DFT results

Compound & Space group & Theory & Mean atomic volume [Å³/atom] \\
\hline
Mg$_2$CdZnS$_4$ & No. 121 & HSE & 22.6 \\